Simulation summary

1. interstitial O in amorphous Ga-Zn oxide (Ga:Zn = 1:2), at a site where it rests at charge 0 as a peroxide ion, with O bonded to Zn at 1.97 Å, Zn at 2.04 Å, Zn at 2.20 Å, and O bonded to Zn at 2.01 Å, Ga at 2.20 Å, Zn at 2.50 Å, Fermi level at the conduction band minimum, against ½O2: DD-PBE0 (remark: a learned potential made the glass; not checked against measurements, and a related check on crystals missed; one site in one model) defect formation energy E^f[X^q] for q = 0 0.38 eV
2. amorphous In-Ga-Zn oxide (In:Ga:Zn = 3:2:1), O atom (bonded to 2 In and 2 Ga; 3.37 Å from the defect) at an O vacancy holding one H (charge -1; as H on metal; the missing O was bonded to 2 In and 1 Zn; nearest metals In at 2.0 Å, Zn at 2.3 Å, In at 2.5 Å, Ga at 2.8 Å and Ga at 3.4 Å): r2SCAN (remark: such values missed their lab check; a learned potential made the glass; it may ionize in a larger cell; metals trap two of the electrons, and in HSE06 such forms are almost never as stable as charge +1) ¹⁷O NMR quadrupolar coupling parameter C_Q -2.98 MHz, electric-field-gradient (EFG) asymmetry η 0.59
3. atomic Cl adsorbed on the clean TiN(100) surface, coverage 0.86 per nm²: RPBE (remark: the same calculation in r2SCAN+rVV10 missed its lab check) Ead (negative values indicate attraction to the surface) -3.62 eV, adsorption energy using one-half the total energy of free Cl2 as the zero -2.32 eV
4. 3C-SiC, nitrogen-vacancy pair (N(C)–V(C)), 3C polytype, charge 0, spin 1/2, about Cs symmetry, nucleus: Si with 4 C at 1.88 to 1.89 Å, 3.06 Å from the atom with the most spin, mean of 2 alike: HSE06 (remark: the isotropic part lacks core polarization) smallest-magnitude principal value of the ²⁹Si hyperfine tensor -14.2 MHz, median-magnitude eigenvalue of A(²⁹Si) -14.7 MHz, ²⁹Si A-tensor eigenvalue of greatest magnitude -21.5 MHz
5. RhAl (Pm-3m), free-standing 0.63 nm thick (110) film, 3 atomic layers, with 8 H atoms/nm² adsorbed in an ordered layer on the top face: r2SCAN optimized spacing between layers 1 and 2, counted from the top surface 2.112 Å, optimized spacing between layers 2 and 3, counted from the top surface 2.091 Å
6. a-InGaO (In:Ga = 1:2), O vacancy (charge +1; the missing O was bonded to 2 In and 2 Ga; nearest metals Ga at 1.8 Å, In at 2.1 Å, In at 2.2 Å, Ga at 2.5 Å and Ga at 3.8 Å): HSE06 (remark: not checked against measurements; a learned potential made the glass) energy measured from the midpoint of the two neighbouring charge states' energies (never thermodynamically stable if positive) 1.63 eV
7. SiHOC(CF3)(CHC(CF3)(O))* → SiOC(CF3)(CHC(CF3)(O))* + H* on Ir(211): rev-vdW-DF2 (remark: this method missed its lab check; the saddle has no imaginary mode on a rigid slab; the saddle is mainly another motion than the bond's breaking) forward barrier Ea,fwd, referenced to the adsorbed reactant 0.00 eV
8. a-InGaO (In:Ga = 1:1), O atom (of those within 4 Å) whose 1s level changes most at an O vacancy (charge +2): r2SCAN with a full core hole (remark: such values missed their lab check; a learned potential made the glass; some sites include a lasting rearrangement of the glass) E_onset(defect) − E_onset(defect-free) for the O K edge of the same atom, averaged over 16 sites -0.16 eV, ΔE_onset (O K-edge XAS, same atom with defect minus without, min over 16 sites) -1.06 eV, chemical shift of the O K absorption edge onset relative to the same atom with no defect (top of the range over 16 sites) 0.39 eV, standard deviation (1σ) of the O K-edge absorption onset shift over 16 sites 0.39 eV, shift in the O K-edge absorption threshold from that of the same atom with no defect, average of the 4 sites with bonds to 2 indium and 1 gallium atoms -0.43 eV, shift in the O K-edge absorption threshold from that of the same atom with no defect, average of the 6 sites with bonds to 1 indium and 2 gallium atoms -0.18 eV
9. p(2×2) asymmetric-dimer reconstruction of clean Si(100), surface Si atom (bonded to 3 Si, and to N of the adsorbate; 0.4 Å below the adsorbate-free surface's top heavy atom; one of 2 alike) beside intact adsorbed SiH(NMe2)3, coverage 0.85 per nm²: HSE06 ΔSCF on r2SCAN+rVV10 geometries (remark: its lab check passed, but had no case like this; at best metastable, as a reacted form is lower) binding energy Eb of the silicon 2p3/2 level with respect to the vacuum level of the surface without adsorbates (calibrated to one measured line) 105.20 eV, ΔBE(Si 2p3/2) vs. the substrate peak 0.91 eV
10. In-Ga-Zn oxide (amorphous, 1:3:6 metal atomic ratio), Zn atom (neighbours O at 1.96, 2.00, 2.12 and 2.16 Å; H at 1.72 Å; nearest metal Zn at 3.16 Å; 1.72 Å from the defect) at interstitial H (charge 0; as H on metal; nearest metals Zn at 1.7 Å, Zn at 1.7 Å, Ga at 2.5 Å, Zn at 2.9 Å and In at 3.4 Å): r2SCAN (remark: a learned potential made the glass; the structure isn't a minimum in HSE06; the isotropic part lacks core polarization; this form is never the stable one in HSE06) isotropic HFCC of ⁶⁷Zn -13.1 MHz, principal value of A(⁶⁷Zn) with the smallest magnitude 4.2 MHz, ⁶⁷Zn hyperfine tensor eigenvalue of second-largest magnitude -16.9 MHz, principal ⁶⁷Zn HFCC (largest in magnitude) -26.7 MHz
11. aqueous cleavage of the Si-F bond of Si(OSiH3)(OH)2-F (a cluster model of fluorinated SiO2) by acid hydrolysis with H3O⁺, 3 further explicit waters, etchant at 1 mol/L, associative path: ωB97M-V/SMD//B3LYP-D4 (remark: this method missed its lab check; probably too high, as the hydronium must stay beside the bond) gas-phase ΔEel part of the activation Gibbs energy at 25 °C 87.2 kJ mol⁻¹, continuum solvation correction ΔΔG_solv to the free-energy barrier at 25 °C -52.1 kJ mol⁻¹, ΔZPE‡ at 25 °C 7.5 kJ mol⁻¹, thermal correction to ΔH‡ at 25 °C (ZPE not included) -7.2 kJ mol⁻¹, −TΔS‡ at 25 °C 66.0 kJ mol⁻¹
12. bare tetragonal W2N(001), of the β-Mo2N type, reaction SiMe3(NMe2) → SiMe3* + NMe2* (SiMe3(NMe2) = (dimethylamino)trimethylsilane), 1.46 nm² cell: r2SCAN+rVV10 (remark: this method missed its lab check on barriers; a lower path may exist; a structure isn't fully relaxed; the slab has a lower form) surface reaction barrier starting from the adsorbed state 0.85 eV, transition-state energy relative to the separated reactants -0.91 eV
13. In-Ga-Zn oxide (amorphous, 2:1:1 metal atomic ratio), Zn atom (neighbours O at 1.94, 2.04 and 2.06 Å; H at 1.65 Å; nearest metal Zn at 2.82 Å; 1.65 Å from the defect) at an O vacancy holding one H (charge +1; as H on metal; the missing O was bonded to 2 In and 2 Zn; nearest metals Zn at 1.8 Å, Zn at 2.0 Å, In at 2.3 Å, In at 2.6 Å and Ga at 3.4 Å): r2SCAN (remark: such values missed their lab check; a learned potential made the glass) C_Q(⁶⁷Zn) -15.4 MHz, electric-field-gradient (EFG) asymmetry η 0.67
14. interstitial O in amorphous In-Ga oxide (In:Ga = 2:1), at a site where it rests at charge 0 as a peroxide ion, with O bonded to Ga at 1.90 Å, In at 2.28 Å, and O bonded to Ga at 1.89 Å, In at 2.48 Å, Fermi level at the conduction band minimum, against ½O2: HSE06 (remark: a learned potential made the glass; not checked against measurements, and a related check on crystals missed; a single hole may be bound too weakly; one site in one model; a lower form of another sort isn't counted) defect formation energy E^f[X^q] for q = -1 0.58 eV
15. surface reaction CH3C(O)CHC(CH2)O_ads → CH2C(O)CHC(CH2)O_ads + H_ads on single-crystal Rh(211): rev-vdW-DF2 (remark: this method missed its lab check) forward barrier Ea,fwd, referenced to the adsorbed reactant 0.53 eV
16. gas-phase reaction BH2(NiPr2) → BH + HNiPr2: r2SCAN-D4//PBE0-D3(BJ) (remark: not checked against measurements; the saddle lies below the separated products; the program warned about an electronic state) single-step barrier height in enthalpy at 298 K 426.7 kJ mol⁻¹
17. monoclinic Ga2O3, nitrogen in an interstitial position (N(i)), net spin 2 μB at charge +1 and 1 μB at charge 0, in a metastable form at charge +1: r2SCAN (remark: the host also self-traps holes; such barriers missed their lab check, and real ones can be far lower) Marcus-theory energy barrier to hole capture, initial charge 0 0.00 eV
18. second intermediate in the cleavage of the Si–O bond of the SiO2 cluster model SiF3-OSi(OH)3 by H2PO4⁻ in aqueous solution, 3 further explicit waters, etchant at 1 mol/L, associative path; at this point: adduct: ωB97M-V/SMD//B3LYP-D4 WBI of the Si–O bond to the leaving group 0.58, net atomic charge of the silicon centre from intrinsic atomic orbitals 1.95 e, IAO-derived partial atomic charge on the O being displaced -1.04 e
19. an intermediate of the gas-phase reaction CoCp(CO)2 + Si(CH3)(OSiH3)3 → Co(CH3)(CO)2 + Si(OSiH3)3(cyclo[CHCHCHCHCH]), singlet, whose only reacting bonds are the old Co-C and the new Co-C; second reactant: a molecular model of a methyl; surface modeled: a low-k organosilicate: r2SCAN-D4//ωB97X-D3(BJ) (remark: not checked against measurements) relative enthalpy at 298 K (vs. separated reactants) 180.0 kJ mol⁻¹
20. 180° DW on (010) in o-HfO2 (Pca21), with the tetragonal pattern kept and the polar layers shifted by half a cell: r2SCAN+rVV10 (remark: not checked against measurements) EDW 404 mJ/m², barrier to translate the whole wall by one step with each O remaining in its original cation tetrahedron 82.0 mJ/m², change in polarization across the wall, with oxygen staying in its cation tetrahedron 108.0 μC/cm2, dilatation normal to the domain wall 8 pm
21. Mg2Au (Pnma), r2SCAN structure, axes b < a < c: PBEsol ballistic conductance per unit area across the (001) plane 0.716 ×10¹⁵ S/m², ballistic conductance per unit area across the (100) plane 0.662 ×10¹⁵ S/m², ballistic conductance per unit area across the (010) plane 0.696 ×10¹⁵ S/m², ballistic conductance per unit area across the (110) plane 0.719 ×10¹⁵ S/m², ballistic conductance per unit area across the (101) plane 0.658 ×10¹⁵ S/m², ballistic conductance per unit area across the (011) plane 0.723 ×10¹⁵ S/m²
22. SrAu2 (Imma), r2SCAN structure, axes a < b < c: PBEsol ballistic conductance per unit area across the (001) plane 0.406 ×10¹⁵ S/m², ballistic conductance per unit area across the (100) plane 0.426 ×10¹⁵ S/m², ballistic conductance per unit area across the (010) plane 0.304 ×10¹⁵ S/m², ballistic conductance per unit area across the (110) plane 0.423 ×10¹⁵ S/m², ballistic conductance per unit area across the (101) plane 0.426 ×10¹⁵ S/m², ballistic conductance per unit area across the (011) plane 0.366 ×10¹⁵ S/m²
23. gaseous Se(NMe2)2, name: bis(dimethylamido)selenium: ωB97X-D3(BJ) Hirshfeld charge of the selenium atom 0.14 e, q_Hirshfeld per NMe2 ligand -0.07 e
24. gas-phase reaction HN(CH3)2 + cyclo[OSiH2OSiH2] → CH3N(CH3)SiH2OSiH2OH, second reactant: a molecular model of a siloxane ring of two Si; surface modeled: silica: transition-state theory with Eckart tunneling on CCSD(T)//ωB97X-D3(BJ) (remark: not checked against measurements; overstated, as the saddle lies below the reactants) log₁₀[k∞(100 °C)/(cm³ molec⁻¹ s⁻¹)] -15.5, log₁₀[k∞(200 °C)/(cm³ molec⁻¹ s⁻¹)] -15.2, log₁₀[k∞(300 °C)/(cm³ molec⁻¹ s⁻¹)] -15.0, log₁₀[k∞(400 °C)/(cm³ molec⁻¹ s⁻¹)] -14.9